Calculated properties

* perovskite SrTiO3 with 1 Sc for Ti and 1 Ta for Ti in 8 formula units, lowest arrangement found, stress-free, space group P1, pseudocubic axes a ≤ b ≤ c: PBEsol on r²SCAN+rVV10 geometries (remark: not checked against measurements; functionals give different space groups) mean Born effective charge of Ta along a 7.95 e, mean Born effective charge of Ta along b 7.95 e, mean Born effective charge of Ta along c 6.82 e, mean Born effective charge of Sc along a 5.16 e, mean Born effective charge of Sc along b 5.16 e, mean Born effective charge of Sc along c 4.78 e
* (Nd, Ta) co-doped rutile TiO₂ with 1 Nd and 1 Ta on Ti sites in 8 formula units, lowest-energy configuration in the search, zero-stress geometry, symmetry P1, a ≤ b along the parent rutile axes: PBEsol on r²SCAN+rVV10 geometries (remark: not checked against measurements; functionals give different forms of the rutile cell) mean Born effective charge of Ta along a 6.79 e, mean Born effective charge of Ta along b 7.14 e, mean Born effective charge of Ta along c 8.53 e, mean Born effective charge of O along a -2.74 e, mean Born effective charge of O along b -2.73 e, mean Born effective charge of O along c -3.33 e
* (Sc, Ta) co-doped rutile TiO₂ with 2 Sc and 2 Ta on Ti sites in 8 formula units, lowest arrangement found, stress-free, space group Imma, the ideal rutile cell's axes a ≤ b: PBEsol on r²SCAN+rVV10 geometries (remark: not checked against measurements) mean Born effective charge of Ta along a 7.58 e, mean Born effective charge of Ta along b 7.58 e, mean Born effective charge of Ta along c 7.34 e, mean Born effective charge of O along a -2.87 e, mean Born effective charge of O along b -2.87 e, mean Born effective charge of O along c -3.40 e
* (Ga, Ta) co-doped rutile TiO₂ with 1 Ga and 1 Ta on Ti sites in 8 formula units, lowest-energy configuration found, relaxed to zero stress, space group Cm, parent rutile axes with a ≤ b: PBEsol on r²SCAN+rVV10 geometries (remark: not checked against measurements) mean Born effective charge of Ta along a 7.22 e, mean Born effective charge of Ta along b 7.22 e, mean Born effective charge of Ta along c 8.60 e, mean Born effective charge of O along a -2.94 e, mean Born effective charge of O along b -2.94 e, mean Born effective charge of O along c -3.46 e
* perovskite SrTiO₃ supercell of 8 formula units with 1 Ti replaced by Y and another 1 by Ta, most stable configuration found, fully relaxed, P1 symmetry, pseudocubic a ≤ b ≤ c: PBEsol on r²SCAN+rVV10 geometries (remark: not checked against measurements) mean Born effective charge of Ta along a 7.61 e, mean Born effective charge of Ta along b 7.63 e, mean Born effective charge of Ta along c 6.39 e, mean Born effective charge of Y along a 4.82 e, mean Born effective charge of Y along b 4.83 e, mean Born effective charge of Y along c 4.57 e
* rutile TiO2 with 2 Ga for Ti and 2 Ta for Ti in 8 formula units, lowest arrangement found, stress-free, space group Cm, the ideal rutile cell's axes a ≤ b: PBEsol on r²SCAN+rVV10 geometries (remark: not checked against measurements) mean Born effective charge of Ta along a 7.23 e, mean Born effective charge of Ta along b 7.23 e, mean Born effective charge of Ta along c 7.90 e, mean Born effective charge of Ti along a 5.58 e, mean Born effective charge of Ti along b 5.58 e, mean Born effective charge of Ti along c 6.73 e
* perovskite BaTiO₃ supercell of 8 formula units with 1 Ti replaced by Al and another 1 by Ta, stress-free monoclinic Cm phase, most stable ordering found, pseudocubic frame with a ≤ b ≤ c: PBEsol on r²SCAN+rVV10 geometries (remark: not checked against measurements) mean Born effective charge of Ta along a 7.95 e, mean Born effective charge of Ta along b 7.95 e, mean Born effective charge of Ta along c 6.24 e, mean Born effective charge of Al along a 4.18 e, mean Born effective charge of Al along b 4.18 e, mean Born effective charge of Al along c 3.99 e
* rutile TiO2 with 1 Mg for Ti and 2 Ta for Ti in 8 formula units, lowest arrangement found, stress-free, space group Imm2, the ideal rutile cell's axes a ≤ b: PBEsol on r²SCAN+rVV10 geometries (remark: not checked against measurements) mean Born effective charge of Ta along a 7.78 e, mean Born effective charge of Ta along b 7.78 e, mean Born effective charge of Ta along c 7.41 e, mean Born effective charge of Ti along a 5.81 e, mean Born effective charge of Ti along b 5.81 e, mean Born effective charge of Ti along c 7.23 e
* (Al, Ta) co-doped rutile TiO₂ with 1 Al and 1 Ta on Ti sites in 8 formula units, (110) film with in-plane lattice fixed to RuO₂, most favorable arrangement found, space group Cm, No. 8, a ≤ b in the ideal rutile frame: PBEsol on r²SCAN+rVV10 geometries (remark: not checked against measurements; for one orientation of the dopants) mean Born effective charge of Ta along a 7.18 e, mean Born effective charge of Ta along b 7.18 e, mean Born effective charge of Ta along c 8.37 e, mean Born effective charge of O along a -2.91 e, mean Born effective charge of O along b -2.91 e, mean Born effective charge of O along c -3.28 e
* perovskite SrTiO3 with 1 Mg for Ti and 2 Ta for Ti in 8 formula units, lowest arrangement found, stress-free, space group P1, pseudocubic axes a ≤ b ≤ c: PBEsol on r²SCAN+rVV10 geometries (remark: not checked against measurements; its symmetry isn't settled) mean Born effective charge of Ta along a 6.84 e, mean Born effective charge of Ta along b 6.83 e, mean Born effective charge of Ta along c 7.82 e, mean Born effective charge of Ti along a 6.98 e, mean Born effective charge of Ti along b 6.98 e, mean Born effective charge of Ti along c 6.23 e
* (Mg, Ta) co-doped rutile TiO₂ with 4 Mg and 8 Ta on Ti sites in 12 formula units, lowest-energy configuration found, zero stress, space group P42/mnm, axes of the ideal rutile cell with a ≤ b: PBEsol on r²SCAN+rVV10 geometries (remark: not checked against measurements) mean Born effective charge of Ta along a 6.86 e, mean Born effective charge of Ta along b 6.86 e, mean Born effective charge of Ta along c 7.83 e, mean Born effective charge of Mg along a 2.31 e, mean Born effective charge of Mg along b 2.31 e, mean Born effective charge of Mg along c 2.50 e